| compound | case | method | remark | thickness between its outer atomic planes [Å] | height of the middle anion above the metals' mean [Å] | out-of-plane 2D polarization (positive upward) [pC/m] | electrostatic potential step (vacuum above minus below) [V] |
|---|---|---|---|---|---|---|---|
| α-In₂Se₃-type Ga₂SeTe₂ monolayer ordered Se-Ga-Te-Ga-Te upward | relaxed from a polar seed structure with metal-anion tetrahedra below and octahedra above | DFT-PBEsol | not checked against measurements; rough, as the gap is nearly or fully closed; another form is lower than the polar one | 6.82 | 0.413 | -4.35 | -0.492 |